Crystal & Case & Theory & Remark & Shortest bond from adsorbate Cu to surface Al [Å] & Shortest bond from adsorbate O to surface Al [Å] & Shortest bond from adsorbate N to surface Al [Å] & Longest C-C bond length within the adsorbate [Å] & Longest Cu-O bond length within the adsorbate [Å] & C-O bond length within the adsorbate [Å] \\
\hline
Cu(dmap)2 adsorbed on Al-terminated θ-CuAl2(001) precovered with 1.1 dmap per nm² & 1.83 nm² cell, dmap: 1-dimethylamino-2-propoxide & rev-vdW-DF2 & the surface itself rearranges & 2.31 & 1.84 & 2.27 & 1.54 & 2.21 & 1.41 \\